Computed values

r²SCAN+D3(BJ)-ATM predicts that Ag₆AlMg (P4/mmm, No. 123) has a D(E) averaged from about 0.4 eV below to about 0.4 eV above E_F of 0.271 states/eV per atom.